First-principles data

Task: estimate the SCAN result for MgZnPoTe (Cc, monoclinic).
Answer: orientationally averaged effective hole mass (harmonic average) 0.251 mₑ

Q: What does r²SCAN+D3(BJ) give for scheelite LuNbO4 (I41/a)?
A: The orientationally averaged effective hole mass (harmonic average) is 2.061 mₑ.

Q: What does r2SCAN give for LiNbSO6 (R3, rhombohedral)?
A: The orientationally averaged effective hole mass (harmonic average) is 2.723 mₑ.

Task: estimate the PBEsol result for GaB2N2P (I-4m2).
Answer: orientationally averaged effective hole mass (harmonic average) 0.329 mₑ, modulus of rigidity (Hill average) 164.6 GPa, Young's modulus (Voigt–Reuss–Hill average) 393.2 GPa, single-crystal elastic constant C11 450.1 GPa and single-crystal elastic constant C12 38.37 GPa